r²SCAN predicts that the recoil ejection of AlCl(OH2) from the surface of rearranged amorphous Al₂O₃ with OH, then modified by adding 3.6 HCl per nm² (outward momentum normal to the surface imparted to the entire AlCl(OH₂) moiety, attached via 3 Al–O bonds with its Al lying 1.47 Å beneath the topmost atom, 1.11 nm² simulation cell, 0 K) (remark: a learned potential made the glass) has a mean Al–O anchoring bond length, pre-kick of 1.85 Å, an Al–O distance inside the group before the recoil kick of 2.00 Å, an Al–Cl distance inside the group before the recoil kick of 2.17 Å, a mean r(O-H) in the group before the kick of 0.99 Å, a net charge of the group from Bader analysis before the impulse of 1.62 e and a pre-recoil Bader charge Q_B of the Al that receives the kick of 2.48 e.